Computed values

hydrogen replacing one aluminum atom in the outermost layer of the (110) surface of RuAl terminated by aluminum and ruthenium (side-of-vacancy site for H, vacancy formation energy included) was studied in rev-vdW-DF2, where its height of H above the clean surface's top atoms equals 0.76 Å, its displacement of H from the lattice site equals 1.73 Å, its distance from H to the nearest Ru equals 1.76 Å, its Bader charge of H equals -0.23 e and its largest displacement of a host atom equals 0.22 Å.